r2SCAN+rVV10 + harmonic transition-state theory on rescaled rev-vdW-DF2 geometries and vibrations run on outward diffusion of O at the Si-terminated ZrSi2(021) surface, axes c < a < b, the most weakly bound atom of an adsorbed layer of 4.9 O atoms/nm² (3 per cell), with the others left on the surface, from its most stable site 2.58 to 5.16 Å deep to that up to 2.58 Å deep (remark: not checked against measurements) finished: log₁₀ k (T = 200 °C, k in s⁻¹) = 6.7, log₁₀ k (T = 300 °C, k in s⁻¹) = 7.8, log₁₀ k (T = 400 °C, k in s⁻¹) = 8.6